Q: What does DFT-r2SCAN give for TiMoNiCo5 (space group Pmm2) (remark: doubtful)?
A: The volume is 12 Å³ per atom.

Task: estimate the B1WC result for Mg2ZnCdO4 (space group P1) (P1 order) (remark: doubtful: it includes the strain energy of another functional's geometry).
Answer: energy relative to the C2/m order 1.159 meV/atom

Task: estimate the DFT-PBEsol result for LaCe2Sn3Bi6 (space group C2/m) (+1% uniaxial strain along [010]).
Answer: density of states within about 0.4 eV of the Fermi level 1.668 states/eV per atom, energy relative to the unstrained cell 0.453 meV/atom and uniaxial stress, positive in tension 0.581 GPa

Task: estimate the DFT-PBEsol result for Co6Ga2Al (space group C2/m).
Answer: net magnetic moment 0.8 μB per atom

Q: What does optB88-vdW give for VSSe (space group Cm)?
A: The net magnetic moment is 0.3 μB per atom.

Q: What does DFT-r2SCAN give for MgHg4Se2Te3 (space group I-4m2)?
A: The volume is 33 Å³ per atom.

Q: What does DFT-PBEsol give for V2Pt2S6TeSe (space group Cm)?
A: The density is 6.582 g/cm³, the mean distance to the nearest neighbour is 2.371 Å, the lattice constant a is 10.89 Å, the lattice constant b is 6.988 Å, the lattice constant c is 8.027 Å and the β of the conventional cell is 132.6 °.

Q: What does PET-OMAD-S+D3(BJ) (machine-learned potential) give for Cu2MgI4 (space group Cmmm)?
A: The formation energy is -0.7 eV per atom.

Task: estimate the PBEsol+DMFT result for BaSrRu2O6 (space group Imm2).
Answer: largest lasting moment of a d shell in the paramagnet 1.153 μB, largest instantaneous moment of a d shell 1.827 μB and mass enhancement of the quasiparticles 2.424

Q: What does DFT (LDA) give for MgZrHg (space group P4/nmm) (on the lattice of MgZrZn)?
A: The density of states within about 0.2 eV of the Fermi level is 0.506 states/eV per atom.

Task: estimate the rVV10 result for Ti2Ru (space group P-3m1) (remark: doubtful: it includes the strain energy of another functional's geometry).
Answer: formation energy -0.5 eV per atom

Q: What does DFT-r2SCAN give for Sr2SnO4 (space group P42/ncm) (-1% uniaxial strain along [001])?
A: The volume is 15 Å³ per atom.

Task: estimate the DFT-PBEsol result for YP5 (space group P2_1/m) (+1% [100] uniaxial strain).
Answer: volume 20 Å³ per atom

Task: estimate the DFT-PBEsol result for MgLi2GeS4 (space group I-42m).
Answer: bulk modulus 44 GPa

Q: What does SevenNet-0 (machine-learned potential) give for MoAl8 (space group I4/mmm) (remark: doubtful: it relaxed to a cell whose proportions differ from the given one's by over 8%)?
A: The volume is 16 Å³ per atom.

Q: What does r2SCAN+rVV10 give for Y3CoAg2 (space group P4/mmm)?
A: The net magnetic moment is 0.1 μB per atom.